Within DFT-r2SCAN, Cd3Be3SSe5 (P3m1) ((0001) in-plane biaxial strain of -1.5%) is found to have a calculated E_g of 1.23 eV.

Within DFT-HSE06, tetragonal Ruddlesden-Popper Sr3Hf2O7 (I4/mmm) is found to have a calculated E_g of 5.23 eV.

SmPd2Ga2 (I4/mmm) (biaxially strained by +2% in the (110) plane, cell otherwise fixed) was studied in LDA (VWN), where its calculated E_g equals 0.00 eV.

CsKPdF6 (F-43m) (lattice fixed to that of CsKNiF6) was studied in DFT-PBE, where its calculated E_g equals 2.23 eV.

Within DFT-PBE, ordered Sc0.6Al0.4N (R-3m) ((0001) in-plane biaxial strain of -3%) is found to have a calculated E_g of 0.18 eV.

Within PBE0@PBE, a 2D slab of CdTeMoO6 (uniaxial strain ε_yy = +3%, y in-plane and ⊥ shortest lattice vector) is found to have a calculated E_g of 5.36 eV.

HfZrTi2O8 (Cm) (+2.25% shear strain between [010] and [100]) was studied in DFT-PBEsol, where its calculated E_g equals 2.91 eV.

Measurements on InP (F-43m) find a band gap of 1.34 eV (zinc blende, 300 K). Within PBE0, ZB indium(III) phosphide is found to have a calculated E_g of 1.91 eV.

Within DFT-HSE06, ordered PbS0.4Se0.6 (R-3m) is found to have a calculated E_g of 0.90 eV.

In experiments on In0.5Ga1.5O3 (alloy), the band gap is 4.55 eV (PLD film). ordered In0.5Ga1.5O3 (R-3) (R-3 configuration, 50% heteroatomic pairs) was studied in DFT-PBEsol, where its calculated E_g equals 2.02 eV.

Within DFT-PBEsol, Ti2CoNi3Si6 (Amm2) (uniaxial strain ε = +1% along [001]) is found to have a calculated E_g of 0.00 eV.

ordered Sr0.5Ca0.5Zr0.5Ti0.5O3 (I-4) (uniaxial strain ε = -1% along [100]) was studied in DFT (LDA), where its calculated E_g equals 2.89 eV.

TiSiC2 (P3m1) (+2% biaxial strain in the (0001) plane) was studied in PBE0, where its calculated E_g equals 2.40 eV.

Ga3PSb2 (I-4m2) was studied in DFT-HSE06, where its calculated E_g equals 0.84 eV.

Within DFT (LDA), CuBiTe2 (R3m) (under 4 GPa pressure) is found to have a calculated E_g of 0.00 eV.

Within DFT-r2SCAN, SnGeSi6 (R3m) (+3.6% biaxial strain in the (0001) plane) is found to have a calculated E_g of 0.26 eV.